Simulation summary

We ran r²SCAN on Ru3GaSiP (space group P212121) and found that its net magnetization is 0.00 μ_B/atom.

We ran GGA-PBE on SrSn3Sb4 (space group Pm-3m, no. 221) and found that its net magnetization is 0.00 μ_B/atom.